First-principles data

Within r²SCAN, Mn<sub>2</sub>As [No. 129] is found to have a formation energy per atom of -0.37 eV per atom.
Within PBEsol, Mo<sub>2</sub>ZnN [No. 194] is found to have a formation energy per atom of -0.22 eV per atom.